Within r2SCAN meta-GGA, an In atom (bonded to 5 O; 3.74 Å from the defect) at an O vacancy (charge +2; the missing O was bonded to 1 In, 1 Ga and 2 Zn; nearest metals Zn at 2.3 Å, In at 2.7 Å, Zn at 2.7 Å, Ga at 2.9 Å and Ga at 3.3 Å) in amorphous indium gallium zinc oxide with an atomic ratio of In:Ga:Zn = 3:1:2 (remark: not checked against measurements; a learned potential made the glass; without the cell's charged background, about 0.2 eV higher per unit of positive charge; with the core hole its sign may differ) is found to have an initial-state In 1s core-level shift (CLS) from the mean In binding energy in the defect-free film of -0.08 eV and an In 1s BE shift (initial state only, same atom, defective minus pristine) of -0.38 eV. An In atom (bonded to 5 O; 3.90 Å from the defect) at an O vacancy holding one H (charge -1; as H on metal; the missing O was bonded to 1 Ga and 3 Zn; nearest metals Ga at 1.7 Å, Zn at 1.8 Å, Zn at 2.1 Å, Ga at 3.7 Å and In at 3.7 Å) in a-InGaZnO₄ at a low density of 4.75 g/cm³ was studied in r2SCAN meta-GGA (remark: not checked against measurements; a learned potential made the glass; it may ionize in a larger cell; metals trap two of the electrons, and in HSE06 such forms are almost never as stable as charge +1; without the cell's charged background, about 0.2 eV higher per unit of positive charge; with the core hole its sign may differ), where its initial-state In 1s core-level shift (CLS) from the mean In binding energy in the defect-free film equals -0.06 eV and its In 1s BE shift (initial state only, same atom, defective minus pristine) equals 0.32 eV.